* Y₂CI₂ (P3̄m1), atomically thin sheet, 2 layers: rVV10 computed band gap 0.50 eV
* GaIn₃Sc₂N₆ (C2/m), (100) slab, 4.8 Å film: HISS+SOC (remark: doubtful: so small a gap may close between the k-points) computed band gap 0.05 eV